{"compound": "GaAl7N8", "space_group": "No. 8", "system": "Fe incorporated on the Ga sublattice (Fe_Ga), atomically ordered alloy, each species in equilibrium with its pure elemental phase", "method": "rev-vdW-DF2 with HSE06 band edges", "remark": "not checked against measurements", "formation energy with Fermi level in mid gap [eV]": 2.00, "most stable charge with Fermi level in mid gap [e]": 0.00}
{"compound": "amorphous In-Ga-Zn oxide (In:Ga:Zn = 2:3:1)", "system": "O atom (bonded to 2 In and 1 Ga; 2.63 Å from the defect) at an O vacancy holding one H (charge -1; as H on metal; the missing O was bonded to 2 In, 1 Ga and 1 Zn; nearest metals In at 1.5 Å, In at 1.8 Å, In at 2.6 Å, In at 2.8 Å and Ga at 3.4 Å)", "method": "r²SCAN", "remark": "such values missed their lab check; a learned potential made the glass; metals trap two of the electrons, and in HSE06 such forms are almost never as stable as charge +1", "quadrupole coupling C_Q of ¹⁷O [MHz]": 4.08, "field-gradient asymmetry η": 0.69}
{"compound": "missing O atom with H added, near the boundary of amorphous SiO2 on amorphous InGaZnO4 (model 2)", "system": "5.7 Å into the a-SiO2 from interface 1", "method": "HISS", "remark": "one site in one model; the passivant doesn't stay bonded at the defect; its depth differs with its charge; the same calculation in HSE06 missed its lab check", "transition level above valence band of amorphous InGaZnO4 (+3/+1) [eV]": 2.48}
{"compound": "amorphous-phase InGaZnO4", "system": "In atom (bonded to 5 O; 3.45 Å from the defect) at an O vacancy (charge 0; the missing O was bonded to 2 Ga and 1 Zn; nearest metals Ga at 1.4 Å, Ga at 1.5 Å, Zn at 2.8 Å, In at 2.9 Å and In at 3.4 Å)", "method": "r²SCAN", "remark": "not checked against measurements; a learned potential made the glass; includes a lasting rearrangement of the glass; with the core hole its sign may differ", "initial-state In 1s binding-energy shift (relative to its element's mean in the defect-free film) [eV]": 0.05, "initial-state In 1s binding-energy shift (relative to the same atom without the defect) [eV]": -0.36}
{"compound": "amorphous 10:1:1 indium-gallium-zinc oxide", "system": "In atom (bonded to 5 O at 2.07 to 2.28 Å) (the lower in coupling of 2 such), non-defective cell, melt-quench realization 1", "method": "LAK on r2SCAN geometries", "remark": "such values missed their lab check, which had only other elements; a learned potential made the glass", "quadrupole coupling C_Q of ¹¹⁵In [MHz]": 136}
{"compound": "gaseous SbI3", "method": "PBE0-D3(BJ)", "dipole moment [D]": 1.47, "HOMO energy [eV]": -7.50, "calculated HOMO-LUMO gap [eV]": 4.80, "zero-point energy [kJ/mol]": 4.7, "standard entropy at 298 K [J/(mol K)]": 388, "harmonic wavenumber of the strongest infrared band [cm-1]": 199}
{"compound": "W (110), bare", "system": "reaction AlMe3 → C3H8Al* + H* (by C-H scission; AlMe3 = trimethylaluminium), supercell area of 1.13 nm²", "method": "RPBE//r2SCAN+rVV10", "remark": "r2SCAN+rVV10 missed its lab check on barriers; a lower path may exist", "activation barrier (from the adsorbed state) [eV]": 0.50, "transition-state energy (relative to the separated reactants) [eV]": -0.04}
{"compound": "breakup of the free negative ion Sb(SH)⁻ into SH and a singly charged antimony anion", "method": "ωB97M-V//ωB97X-D3(BJ)", "remark": "not checked against measurements", "dissociation energy at 0 K [eV]": 2.78}
{"compound": "Cl at a Ni site of the [001] Σ5 (310) symmetric tilt grain boundary in C1 (CaF2-type) NiSi2", "system": "one segregated atom for every 0.92 nm² of boundary", "method": "r²SCAN", "remark": "not checked against measurements; a lower, rearranged form isn't counted; the fracture surfaces are metastable; the cut leaves faces that lie above the crystal's plain ones", "Rice-Wang change in the work of separation per solute atom (negative if embrittling) (solute left where the cleavage finds it) [eV]": -1.97, "change in the work of separation per area (solute left where the cleavage finds it) [J/m²]": -0.34, "free-surface segregation energy from a substitutional site in bulk NiSi2 (negative if bound) (solute left where the cleavage finds it) [eV]": -5.18}
{"compound": "an isolated pair of neutral H and V atoms", "system": "lowest electronic state found, head-on collision, by centre-of-mass energy", "method": "scalar-relativistic CCSD(T)", "remark": "not checked against measurements", "distance of closest approach (at 1 eV) [Å]": 1.131, "distance of closest approach (at 3 eV) [Å]": 1.037, "distance of closest approach (at 10 eV) [Å]": 0.852, "distance of closest approach (at 30 eV) [Å]": 0.639, "distance of closest approach (at 100 eV) [Å]": 0.4356, "distance of closest approach (at 300 eV) [Å]": 0.2805}
{"compound": "Cl-covered Ti(0001) (3.4 Cl atoms per nm² on the terrace)", "system": "etch step *TiCl + *Cl → TiCl2(g) (the Ti is an adatom, and takes Cl from the terrace), cell area 1.19 nm²", "method": "transition-state theory on RPBE//r2SCAN+rVV10", "remark": "not checked against measurements; its electronic state is in doubt; r2SCAN+rVV10's magnetism here may be an artefact; the products lie above the transition state", "log10 of the rate constant of crossing the barrier in s⁻¹ (25 °C)": 10.2, "log10 of the rate constant of crossing the barrier in s⁻¹ (250 °C)": 11.2, "log10 of the rate constant of crossing the barrier in s⁻¹ (600 °C)": 11.7}
{"compound": "the gas-phase dissociative ionization e⁻ + HfCl2(OtBu) → HfCl2 + OtBu⁺ (rearranged) + 2 e⁻", "method": "ωB97M-V//ωB97X-D3(BJ)", "remark": "not checked against measurements", "thermochemical threshold energy at 0 K [eV]": 11.07}
{"compound": "magnesium–cesium neutral-atom pair in isolation", "system": "ΔE = E_pair − ΣE_atom, lowest electronic state identified", "method": "scalar-relativistic MP2", "remark": "not checked against measurements", "interaction energy (0.2 Å apart) [eV]": 11420.1, "interaction energy (0.25 Å apart) [eV]": 7052.9, "interaction energy (0.3 Å apart) [eV]": 4702.0, "interaction energy (0.35 Å apart) [eV]": 3262.4, "interaction energy (0.4 Å apart) [eV]": 2305.4, "interaction energy (0.45 Å apart) [eV]": 1673.6}
{"compound": "wurtzite AlN co-doped with Zn (33.3% of cation sites) and Ta (16.7% of cation sites)", "system": "zero stress, single Al24Zn16Ta8N48 SQS, homogeneous polarization switching via the nonpolar h-BN-like phase", "method": "r²SCAN", "remark": "not checked against measurements", "switching barrier [meV per formula unit]": 137.0, "energy of the reversed state relative to the start, with the dopants left in place [meV per formula unit]": -15.0, "spontaneous polarization (half the charge switched along c) [μC/cm²]": 119.7}
{"compound": "otherwise H-covered Si(001)-2×1 with rebonded SB steps", "system": "reaction SiH2Cl2(g) → SiHCl2* + H* (dissociative adsorption) at the two atoms of the upper terrace's last dimer (bare Si and bare Si), 4.73 nm² cell", "method": "transition-state theory on RPBE//r2SCAN+rVV10", "remark": "r2SCAN+rVV10 missed its lab check on barriers", "log10 of the rate of crossing the barrier in s⁻¹ (from the gas at 1 Torr, per free site, 400 °C)": -1.8, "log10 of the rate of crossing the barrier in s⁻¹ (from the gas at 1 Torr, per free site, 600 °C)": -1.1, "log10 of the rate of crossing the barrier in s⁻¹ (from the gas at 1 Torr, per free site, 800 °C)": -0.6, "log10 of the rate of crossing the barrier in s⁻¹ (from the gas at 1 Torr, per free site, 1000 °C)": -0.2}
{"compound": "disordered RuO2 adlayer on Ru(0001) with surface OH coverage of 3.8 per nm² (model of native RuOx on Ru)", "system": "reaction MoF6 → MoF5* + F*, supercell area of 1.57 nm²", "method": "r2SCAN+rVV10", "remark": "a structure isn't fully relaxed; one patch of a glass that a learned potential made; the saddle may be that of another motion", "Mo-F distance at the transition state (a bond that the reaction breaks) [Å]": 2.94, "lower bound on the transition state's imaginary frequency [cm-1]": 30}
{"compound": "Y,Ga-codoped polar orthorhombic (Pca2_1) Hf0.5Zr0.5O2 with Y on 6.25% and Ga on 6.25% of the cation sites and compensating vacancies on 3.12% of the O sites", "system": "zero stress, single Hf14Zr14Y2Ga2O62 SQS, lowest-energy unconstrained switching path found, 32 f.u. reversed", "method": "GGA-PBEsol", "remark": "not checked against measurements", "switching barrier [meV per formula unit]": 42.0}
{"compound": "gaseous Sr(OH)", "system": "name: hydroxostrontium", "method": "CCSD(T)//ωB97X-D3(BJ)", "remark": "not checked against measurements", "vertical ionization energy [eV]": 5.17, "adiabatic ionization energy [eV]": 5.11, "vertical electron affinity [eV]": 0.83, "adiabatic electron affinity [eV]": 0.86, "anion vertical detachment energy [eV]": 0.88}
{"compound": "a-GaZnO (Ga:Zn = 1:1)", "system": "O atom (bonded to 1 Ga and 2 Zn; 3.48 Å from the defect) at an O vacancy holding one H (charge -1; as H on metal; the missing O was bonded to 2 Ga and 2 Zn; nearest metals Ga at 1.3 Å, Zn at 1.8 Å, Zn at 2.1 Å, Zn at 3.2 Å and Zn at 3.4 Å)", "method": "r²SCAN", "remark": "not checked against measurements; a learned potential made the glass; metals trap two of the electrons, and in HSE06 such forms are almost never as stable as charge +1; without the cell's charged background, about 0.2 eV higher per unit of positive charge; with the core hole its sign may differ", "initial-state O 1s binding-energy shift (relative to its element's mean in the defect-free film) [eV]": -0.68, "initial-state O 1s binding-energy shift (relative to the same atom without the defect) [eV]": -0.17}
{"compound": "β-gallium sesquioxide", "system": "W incorporated on the Ga sublattice (W_Ga), 4i lattice site, nearest-neighbour shell of 6 O atoms, mean separation 2.00 Å", "method": "DD-RSH-CAM", "emission width at 300 K (electron capture at charge +3) [eV]": 0.77}
{"compound": "initially bare Al(111), after adsorbing 1.2 I per nm²", "system": "reaction I(g) → I(surface), 0.83 nm² cell", "method": "r2SCAN+rVV10", "remark": "this method missed its lab check", "mean reaction energy (from zero up to this coverage) [eV]": -2.50}
{"compound": "amorphous In-Ga-Zn oxide (In:Ga:Zn = 1:2:1)", "system": "O atom (bonded to 1 In and 3 Zn at 1.94 to 2.15 Å), defect-free, quenched sample 3", "method": "r2SCAN with semicore states", "remark": "such values missed their lab check; a learned potential made the glass", "quadrupole coupling C_Q of ¹⁷O [MHz]": -1.57}
{"compound": "amorphous 2:1:3 indium-gallium-zinc oxide", "system": "nearest metal to an H on metal at an O vacancy holding one H (charge -1; with two electrons trapped on metals)", "method": "LAK ΔSCF on r2SCAN geometries", "remark": "not checked against measurements; a learned potential made the glass; without the cell's charged background, about 0.2 eV higher per unit of positive charge; some sites may ionize in a larger cell; some sites include a lasting rearrangement of the glass; most sites are probably less stable than at charge +1", "core-level Zn 2p binding-energy shift (relative to its element's mean in the defect-free film, mean over 5 sites where that is Zn) [eV]": 0.34, "core-level Zn 2p binding-energy shift (relative to its element's mean in the defect-free film, lowest of 5 sites where that is Zn) [eV]": -0.10, "core-level Zn 2p binding-energy shift (relative to its element's mean in the defect-free film, highest of 5 sites where that is Zn) [eV]": 0.61}
{"compound": "the gas-phase dissociative ionization e⁻ + SiH3(NEt2) → SiH2(NEt2)⁺ + H + 2 e⁻", "method": "ωB97M-V//ωB97X-D3(BJ)", "remark": "not checked against measurements", "thermochemical threshold energy at 0 K [eV]": 9.83}
{"compound": "interstitial O in amorphous In-Ga-Zn oxide (In:Ga:Zn = 2:1:1)", "system": "charge 0, as a peroxide ion, with O bonded to In at 2.25 Å, In at 2.34 Å, and O bonded to In at 2.23 Å, In at 2.29 Å, In at 2.30 Å", "method": "r²SCAN", "remark": "a learned potential made the glass", "O-O bond length [Å]": 1.515, "highest harmonic wavenumber of the defect's atoms, with the host held [cm-1]": 829, "mean Bader charge of that O [e]": -0.74}
{"compound": "substitutional F on the O site in amorphous In-Zn-O (In:Zn = 1:3)", "system": "at an O position whose bonds measured 1.99 and 2.02 Å to Zn and 2.13 and 2.30 Å to In before the defect was created", "method": "HSE06 (relaxed in HSE06)", "remark": "a learned potential made the glass; not checked against measurements; one site in one model", "reaction energy of filling the O vacancy (negative if favourable) (from ½F2, charge 0 when empty and +1 when filled, Fermi level at the conduction band minimum) [eV]": -3.97, "reaction energy of filling the O vacancy (negative if favourable) (from ½F2, charge +2 when empty and +1 when filled, Fermi level at the conduction band minimum) [eV]": -3.73}
{"compound": "HfZrO4 (hafnium zirconate)", "space_group": "No. 7", "system": "Cu incorporated on the Hf sublattice (Cu_Hf), polar orthorhombic phase, Hf and Zr in alternate (001) planes, charge +1, spin 2, about C1 symmetry, nucleus: O with 1 Cu at 1.94 Å and 2 Zr at 2.04 to 2.16 Å, 1.94 Å from the atom with the most spin", "method": "r2SCAN on HSE06 geometries", "remark": "this charge is never the stable one; a lower, rearranged state exists; in a test radical the isotropic part was over 25% off the all-electron value", "isotropic ¹⁷O hyperfine coupling a [MHz]": -16.2, "axial ¹⁷O hyperfine coupling b (A∥ = a + 2b) [MHz]": -9.68}
{"compound": "reaction Mo(N(CH3)2)4* → Mo(N(CH3)2)3* + N(CH3)2* on Si-terminated tetragonal MoSi2(112) precovered with 3.6 N(CH3)2 per nm²", "system": "A = 1.65 nm²", "method": "optB88-vdW//rev-vdW-DF2", "remark": "the same calculation in rev-vdW-DF2 missed its lab check on clean surfaces' barriers; DFT didn't follow the whole path", "activation barrier from the adsorbed reactant [eV]": 2.31, "energy of the transition state relative to the gas-phase reactant [eV]": 1.33}
{"compound": "atomic O on the Cu(110) surface", "system": "1.8 O atoms/nm², most stable site", "method": "r2SCAN+rVV10 on rescaled rev-vdW-DF2 geometries", "remark": "the same calculation in rev-vdW-DF2 missed its lab check on pure metals", "adsorption energy (O taken from gaseous H2O minus H2, negative if exothermic) [eV]": 0.58}
{"compound": "amorphous 1:3:6 indium-gallium-zinc oxide", "system": "O atom (bonded to 1 Ga and 2 Zn; 2.64 Å from the defect) at an O vacancy (charge 0; the missing O was bonded to 2 Ga and 1 Zn; nearest metals Ga at 1.3 Å, Ga at 1.3 Å, Zn at 3.0 Å, Zn at 3.0 Å and Zn at 3.5 Å)", "method": "LAK on r2SCAN geometries", "remark": "such values missed their lab check; a learned potential made the glass; includes a lasting rearrangement of the glass", "quadrupole coupling C_Q of ¹⁷O [MHz]": 3.98}
{"compound": "gaseous ReOF3", "system": "name: trifluorooxorhenium", "method": "ωB97M-V//ωB97X-D3(BJ)", "Re 5d share of the orbital emptied by vertical ionization [%]": 68, "F 2p share of the orbital emptied by vertical ionization [%]": 28, "root-mean-square radius of the orbital emptied by vertical ionization [Å]": 1.3}
{"compound": "bare TiN(100)", "system": "reaction Ru(tmm)(CO)3 → Ru(tmm)(CO)2* + CO* (Ru(tmm)(CO)3 = tricarbonyl(trimethylenemethane)ruthenium) at a full inhibitor layer of hexafluoroacetylacetone (enol) (bound by Hhfac → C5HO2F6* + ½ H2; 2.8 per nm²), less one molecule per cell,, 1.78 nm² cell, gas at 10 Pa", "method": "transition-state theory on r2SCAN+rVV10", "remark": "not checked against measurements; its electronic state is in doubt; the inhibitors move aside, over an unknown barrier; with estimated vibrations", "Arrhenius activation energy of the reaction from the adsorbed state (250 °C) [eV]": 1.32, "log10 of the prefactor of the reaction from the adsorbed state in s⁻¹ (250 °C)": 11.3, "log10 of the rate constant of the reaction from the adsorbed state in s⁻¹ (250 °C)": -1.4, "log10 of the reverse rate constant in s⁻¹ (250 °C)": 8.3, "log10 of the forward rate per site in s⁻¹, ignoring the reverse reaction (250 °C)": -7.9}